Computed values

Cd₂ZnSeTe₂ (space group Cm, no. 8) / Stillinger-Weber (force field) / lowest optical phonon at the zone centre (negative if imaginary) 69.30 cm⁻¹
Mo₂CuAl (space group P4/mmm, no. 123) / EAM (force field) / lowest optical phonon at the zone centre (negative if imaginary) 117.5 cm⁻¹
MgCN₂ (magnesium carbodiimide) (space group R-3m, no. 166), under biaxial strain of -2% in the (0001) plane / r2SCAN / lowest optical phonon at the zone centre (negative if imaginary) 270.4 cm⁻¹ / mean electronic relative permittivity 3.232 / long-wavelength refractive index (mean over directions) 1.798 / birefringence (extraordinary less ordinary index) 0.510
Na₂MoOF₅ (space group I4mm, no. 107) / r2SCAN / lowest optical phonon at the zone centre (negative if imaginary) -106.2 cm⁻¹